Formula & Space group & System & Method & Remark & Result \\
\hline
β-Si$_3$N$_4$ & P6$_3$/m & $\mathrm{B_{Si}}$–$\mathrm{C_{N}}$ pair, charge +2, on the N site with 3 Si at 1.73 Å, atom: N with 1 C at 1.35 Å and 2 Si at 1.87 to 1.89 Å, 1.3 Å from the defect & r2SCAN ΔSCF & such values missed their lab check; less sure, as charge may have moved towards the hole & ΔE$_B$(N 1s) relative to the same site in the perfect lattice 2.98 eV; N 1s core-level shift with respect to the site-averaged pristine bulk value 2.68 eV; core-hole screening component of the nitrogen 1s XPS chemical shift vs. the same crystallographic site in the defect-free crystal -0.62 eV \\
c-Si & - & $\mathrm{Bi_{Si}}$–$\mathrm{N_{i}}$ pair, charge 0, atom: N with 3 Si at 1.72 to 1.77 Å, part of the defect & r2SCAN ΔSCF & such values missed their lab check; one k-point can split like atoms by about 0.3 eV & N 1s core-level binding energy shift relative to substitutional N on the Si site in charge state -1 -0.44 eV; initial-state component of the N 1s XPS chemical shift, referenced to nitrogen substituting for silicon in the -1 charge state -0.68 eV; final-state component of the N 1s CLS (vs. N_Si with q = -1) 0.24 eV \\
Ru(0001)-p(2×2)-O (θ = 1/4, hcp sites) & - & N atom (bonded to 2 C and Si; one of 3 alike) of intact adsorbed SiH(NMe2)3, adsorption density 0.99 nm⁻² & r2SCAN ΔSCF on r2SCAN+rVV10 geometries & not checked against measurements; at best metastable, as a reacted form is lower & N 1s core-level shift relative to N bonded to 2 C and Si in gas-phase SiH(NMe2)3, with the work function of the adsorbate-free surface added 0.45 eV; initial-state part of the N 1s shift (relative to N bonded to 2 C and Si in gaseous SiH(NMe2)3, after adding the adsorbate-free surface's work function) 2.46 eV; final-state (screening) part of the N 1s shift (relative to N bonded to 2 C and Si in gaseous SiH(NMe2)3, after adding the adsorbate-free surface's work function) -2.01 eV \\
clean α-Al$_2$O$_3$(0001) surface & - & N atom (bonded to 2 C and Zr, and to Al of the surface; one of 3 alike) of intact adsorbed Zr(NEtMe)4, adsorption density 0.73 nm⁻² & PBEsol ΔSCF on r2SCAN+rVV10 geometries & not checked against measurements & ΔE$_B$(N 1s) relative to N bound to 2 C and Zr in TEMAZr vapor 0.78 eV \\
α-cristobalite SiO2(101) with 4.9 single silanols per nm² & - & N atom (in Cl3H3MoN2; bonded to H, N and Mo) of the adsorbed product of the step O-MoCl4* + N2H4 → O-MoCl3(NHNH2)* + HCl (earlier: MoCl5 binds at O-H and loses Cl as HCl), coverage 0.61 per nm² & PBEsol ΔSCF on r2SCAN+rVV10 geometries & not checked against measurements; the product may have lower forms & N 1s core-electron binding energy shift (ΔCEBE) relative to N bound to 2 H and N in an isolated N$_2$H$_4$ molecule -0.23 eV \\
amorphous HfO$_2$ sandwiched between TiN(001) electrodes with 5.2 additional O atoms/nm² & - & N atom (bonded to 1 Al at 1.86 Å and 3 Ti at 1.97 to 2.03 Å; bonded to the added Al; in the electrode's outer plane) at Al on Ti's site (0.9 Å outside the electrode's outer plane) in a stack & PBEsol ΔSCF on r2SCAN geometries & atoms' shifts narrowly missed their lab check; one small model of the interface; the stack has a lower, rebuilt form; includes a wider rearrangement of the stack; atoms move off their sites & N 1s binding energy shift with respect to the same atom without the defect -0.51 eV; contribution of initial-state effects to the nitrogen 1s XPS shift compared with the same atom without the defect -0.71 eV; N 1s chemical shift due to final-state effects, relative to the same atom in the defect-free system 0.20 eV \\
SiO$_2$/Si$_3$N$_4$ (model 2) & - & N atom (bonded to 3 Si at 1.73 to 1.77 Å; 3.2 Å from the defect's centre; 5.2 Å into the amorphous Si3N4 from the interface) at a Si dangling bond (backed by three N) (charge -1; 5.4 Å into the amorphous Si3N4 from the interface) in a stack & r2SCAN ΔSCF on HSE06 geometries & atoms' shifts narrowly missed their lab check; one small model of the interface; the defect has rebonded away from its first site & ΔBE(N 1s) vs. the interior mean of defect-free amorphous Si$_3$N$_4$ 0.16 eV \\
bare Mo(110) & - & N atom (bonded to N, and to 3 Mo of the surface) of intact adsorbed N2O, coverage 0.89 per nm² & r2SCAN ΔSCF on r2SCAN+rVV10 geometries & not checked against measurements; at best metastable, as a reacted form is lower & ΔE$_B$(N 1s) vs. N bonded to N in N$_2$O(g), Φ of the adsorbate-free surface added -6.05 eV; initial-state contribution to the N 1s core-level shift relative to N bonded to N in gas-phase N$_2$O (work function of the adsorbate-free surface added) -0.54 eV; core-hole screening component of the N 1s XPS shift relative to N-bonded N in gaseous N$_2$O after adding the work function of the surface without the adsorbate -5.51 eV \\
TiN(100) (clean surface) & - & N atom (in C6H18N3Sn; bonded to 2 C and Sn) of reacted Sn(NMe2)4 (split into C6H18N3Sn (on Ti) and C2H6N (on Ti)), adsorption density 0.86 nm⁻² & RPBE ΔSCF on r2SCAN+rVV10 geometries & not checked against measurements; other products may be lower; the hole is probably overscreened in this small cell; a charge-transfer final state, so the main line may lie higher & N 1s binding energy shift with respect to N bound to 2 C and one Sn in gas-phase TDMASn after adding the work function of the adsorbate-free surface -2.18 eV \\
Si$_3$N$_4$/Al$_{0.25}$Ga$_{0.75}$N (polar faces) & - & N atom (bonded to 2 Si at 1.73 Å and 1 Ga at 1.91 Å; 3.7 Å from the defect's centre; 1.2 Å into the amorphous Si3N4 from the interface at the metal face (0001) of Al0.25Ga0.75N) at interstitial H (charge -1; 0.9 Å into the amorphous Si3N4 from the interface at the metal face (0001) of Al0.25Ga0.75N) in a stack & PBEsol ΔSCF on HSE06 geometries & atoms' shifts narrowly missed their lab check; one small model of the interface; a bond of the stack has broken & N 1s binding energy shift with respect to the same atom without the defect -0.17 eV; contribution of initial-state effects to the nitrogen 1s XPS shift compared with the same atom without the defect -0.14 eV; N 1s chemical shift due to final-state effects, relative to the same atom in the defect-free system -0.03 eV \\
SiO$_2$/Al$_{0.25}$Ga$_{0.75}$N (polar faces) & - & N atom (bonded to 4 Ga at 1.94 to 1.95 Å; 5.8 Å into the Al0.25Ga0.75N from the interface at the N face (000-1) of Al0.25Ga0.75N) in a stack & HSE06 ΔSCF & atoms' shifts narrowly missed their lab check; one small model of the interface & N 1s binding energy shift relative to the average inside the Al$_{0.25}$Ga$_{0.75}$N layer 0.09 eV \\
bare RuAl(110) & - & N atom (bonded to 2 C and Sn; one of 2 alike) of intact adsorbed Sn(NMe2)4, coverage 1.00 per nm² & r2SCAN ΔSCF on r2SCAN+rVV10 geometries & not checked against measurements; partly dissociated, with a bond stretched by over 18%; at best metastable, as a reacted form is lower & N 1s binding energy shift with respect to N bound to 2 C and one Sn in gas-phase TDMASn after adding the work function of the adsorbate-free surface -0.91 eV; initial-state term of the N 1s BE shift against N bonded to 2 C and Sn in tetrakis(dimethylamido)tin(IV) vapour, after addition of the work function of the surface without the adsorbate 0.93 eV; final-state (screening) part of the N 1s shift (relative to N bonded to 2 C and Sn in gaseous Sn(NMe2)4, after adding the adsorbate-free surface's work function) -1.84 eV \\